First-principles data

With r2SCAN on r2SCAN+rVV10 geometries, we obtain for a Si atom (in SiH3; bonded to 3 H, and to Si of the surface) of the adsorbed product of the step Si-H* + SiH3(NiPr2) → Si-SiH3* + HNiPr2 on dimerized (100) surface of Si0.5Ge0.5 with (2×1) periodicity and one hydrogen atom adsorbed on each dimer atom (adsorbed at an areal density of 0.82/nm²) (remark: one random arrangement of the alloy; the product may have lower forms) a net Bader charge of the silicon atom in the ground state of 1.94 e, a q_Bader(Si) with the core hole (hole charge included) of 0.86 e and a core-hole-induced increase in the adsorbate's Bader electron count (overestimates CT) of 0.87.